Formula	Case	Functional	Remark	Isotropic part of the ¹H hyperfine tensor [MHz]	Principal value of A(¹H) with the smallest magnitude [MHz]	Intermediate-magnitude principal value of the ¹H hyperfine tensor [MHz]	¹H hyperfine coupling tensor principal component (largest in magnitude) [MHz]
amorphous InGaZnO4 generated with a cooling rate of 270 K/ps	H atom (neighbours Zn at 1.74 Å (which has 3 O), In at 1.91 Å (5 O); nearest O at 2.85 and 2.86 Å) at an O vacancy holding one H (charge 0; as H on metal; the missing O was bonded to 2 In and 2 Zn; nearest metals Zn at 1.9 Å, In at 2.0 Å, In at 2.5 Å, Zn at 2.8 Å and In at 3.5 Å)	LAK on r²SCAN geometries	not checked against measurements; a learned potential made the glass; this form is never the stable one in HSE06	25.3	23.3	23.7	28.8